First-principles data

Q: What does PBEsol on r2SCAN+rVV10 geometries give for perovskite SrTiO3 with 4 Ba for Sr in 8 formula units (one quasi-random cell, (001) film clamped to the lattice of SrVO3, space group P42mc, pseudocubic axes a ≤ b) (remark: not checked against measurements; for one orientation of the dopants)?
A: The ⟨Z*_aa⟩ of Ti is 6.90 e, the average Z*_bb(Ti) is 6.90 e, the average Born effective charge of Ti along the c axis is 4.74 e, the ⟨Z*_aa⟩ of O is -3.18 e, the average Z*_bb(O) is -3.18 e and the average Born effective charge of O along the c axis is -2.52 e.

Q: What does HSE06 on r2SCAN+rVV10 geometries give for ZrO2:Ge (Pca2₁, Ge on 6.25% of cation sites) ((111) film, -1% biaxial strain, Zr30Ge2O64 SQS cell, homogeneous polarization switching with polar and spacer layers interchanged) (remark: not checked against measurements)?
A: The ferroelectric switching energy barrier is 13.1 meV per formula unit.

Q: What does rev-vdW-DF2 give for the clean m-HfO2(-111) surface with an adsorbed Ir_3 cluster (lowest-energy isomer identified, without surface reaction) (remark: the same calculation in r2SCAN+rVV10 missed its lab check; rests on an intact structure that is metastable against reacting with the surface)?
A: The E_b/n relative to isolated adatoms (positive = attractive) is 1.84 eV, the adatom detachment energy (one atom, final state an isolated adatom) is 2.93 eV, the E/atom above the bulk metal is 2.80 eV and the binding energy per atom relative to free atoms (positive = bound) is 4.91 eV.

Q: What does HSE06 give for the Al–vacancy complex (AlGa–VGa) in beta-gallium oxide (charge -1, spin 1, on the Ga site with 4 O at a mean 1.84 Å and the Ga site with 4 O at a mean 1.84 Å, about C2h symmetry, nucleus: Ga with 6 O at 1.92 to 2.09 Å, 1.97 Å from the atom with the most spin, mean of 4 alike) (remark: the isotropic part lacks core polarization)?
A: The smallest-magnitude principal value of the ⁶⁹Ga hyperfine tensor is -42.9 MHz, the intermediate-magnitude principal value of the ⁶⁹Ga hyperfine tensor is -43.3 MHz and the largest-magnitude principal value of the ⁶⁹Ga hyperfine tensor is -43.8 MHz.

Task: estimate the r2SCAN+rVV10 result for the etch step *GaCl + *N + HF(g) + H2O(g) → *GaCl-F + *N-H + H2O(g) (HF splitting its H-F bond over GaCl and N, with H2O as the proton's relay) on GaN(0001), with three Cl for every four top Ga atoms (reactant-state bonds at one N centre: r(N–Ga) = 1.93/1.94/1.95/1.98 Å, cell area = 1.05 nm²) (remark: other bonds change too; the polar slab has an unscreened field; the product isn't quite the equation's).
Answer: difference in zero-point vibrational energy between the separated products and the separated reactants 0.11 eV

Q: What does rev-vdW-DF2//r2SCAN+rVV10 give for the reaction HCl(g) → HCl(surface, split or whole) on hydroxylated α-Al2O3(0001) (15.3 nm⁻² bridging OH) with 1.5 nm⁻² adsorbed HCl (1.37 nm^2 surface supercell) (remark: not checked against measurements)?
A: The mean energy change of the reaction on going from zero to this coverage is -0.88 eV and the coverage-averaged reaction energy, 0.7 nm⁻² → this coverage is -0.79 eV.

Task: estimate the PBEsol result for As on the Si site (AsSi) in fluorite-type cobalt disilicide in Fm-3m, no. 225 (remark: not checked against measurements).
Answer: relaxation volume 2.7 Å³, rate of change of formation energy with (001) in-plane biaxial tensile strain -26 meV/% and dE_f/dε (uniaxial stress ∥ [100], tensile ε > 0) -8 meV/%

Task: estimate the transition-state theory on rev-vdW-DF2//r2SCAN+rVV10 result for the reaction [CHO2]* + Hf(NMe2)4 → NMe2* + [CHO2]Hf(NMe2)3 (Hf(NMe2)4 = tetrakis(dimethylamido)hafnium) at a full inhibitor layer of HCOOH (bound by HCOOH + NH2* → CHO2* + NH3; 4.3 per nm²) on amorphous Si3N4 with 4.3 NH2 and 4.3 NH per 100 Å² of surface (surface cell area 1.16 nm², p = 10 Pa) (remark: not checked against measurements; an unconfirmed saddle; its edge-sharing tetrahedra may be unusually reactive; one patch of a glass that a learned potential made; other bonds change too; the slab has a lower form; with estimated vibrations).
Answer: log10 of the site-normalized net reaction rate in s⁻¹ at 150 °C, with competing channels neglected -6.2, log10 of the site-normalized net reaction rate in s⁻¹ at 250 °C, with competing channels neglected -6.1 and log10 of the site-normalized net reaction rate in s⁻¹ at 350 °C, with competing channels neglected -5.9